Computed values

| compound | functional | remark | log10 k(T, p) in s⁻¹ for T = 300 °C, p = 100 Pa, bath gas N2 |
|---|---|---|---|
| gas-phase reaction AlH(CH3)Br → Al(CH3) + HBr | transition-state theory on r²SCAN-D4//PBE0-D3(BJ) with Lindemann falloff | the same calculation in ωB97M-V missed its lab check on main-group rates; the saddle lies below the separated products | -10.8 |